Simulation summary

PBE predicts that ZrNb2B4 (Immm, no. 71) has a formation energy of -0.87 eV/atom.
PBE gives LiTa2Os5B2 (P4/mbm, no. 127) a formation energy of -0.24 eV/atom.
r2SCAN gives AgCuF3 (I4/mcm) a formation energy of -1.55 eV/atom.
r2SCAN gives Na2Co3S4 (Cm, no. 8) a formation energy of -0.71 eV/atom.
HSE06 predicts that BaLa2Be2HfO8 (P-3, no. 147) has a formation energy of -3.21 eV/atom.
r2SCAN predicts that PdScO2 (P63/mmc, no. 194) has a formation energy of -2.44 eV/atom.
r²SCAN+U predicts that Tl2NiCl5 (P4/mmm, no. 123) has a formation energy of -0.93 eV/atom.
r2SCAN predicts that LiPd2Sn6 (P4/mbm) has a formation energy of -0.26 eV/atom.
PBE gives GdPdSn (P-62m) a formation energy of -0.92 eV/atom.
rev-vdW-DF2 gives TlSO3F (P-1, no. 2) a formation energy of -1.50 eV/atom.
r2SCAN predicts that Lu2Mn3Rh (Cmcm, no. 63) has a formation energy of -0.37 eV/atom.
r2SCAN gives Zr2Co3Sb2 (P-4m2) a formation energy of -0.45 eV/atom.
r2SCAN gives Ta3Ni6Ga2 (R-3m, no. 166) (nonmagnetic calculation) a formation energy of -0.28 eV/atom.
r2SCAN predicts that TaO2Te (P21/m, no. 11) has a formation energy of -2.18 eV/atom.
r2SCAN predicts that LuAsO4 (I41/amd, no. 141) has a formation energy of -2.58 eV/atom.
PBE predicts that LuBO3 (Pnma) has a formation energy of -2.96 eV/atom.